Computed values

PBEsol gives Sr3CaZn2 [P4/mmm] a C33 of 35.92 GPa, a C44 of 16.53 GPa, a Drude plasma energy ħω_p averaged over directions of 2.966 eV, an in-plane Drude plasma frequency of 3.217 eV, an unscreened plasma frequency along c of 2.387 eV and a direction-averaged ρλ of 24.72 10⁻¹⁶ Ω m².
PBEsol gives NaSrSb [F-43m] a static dielectric constant of 10.3.
PET-OMAD-S (machine-learned potential) predicts that stannite SnCdCu2S4 [I-42m] (+2.4% uniaxial strain along [001]) has a mean atomic volume of 20.8 Å³ per atom.
GFN1-xTB (tight binding) gives AlGaAs2 [P3m1] (+1.5% biaxial strain in the (0001) plane, other dimensions held) an E_strained − E_unstrained of 4.625 meV/atom and an average in-plane stress (σxx + σyy)/2 (tensile > 0) of 2.062 GPa.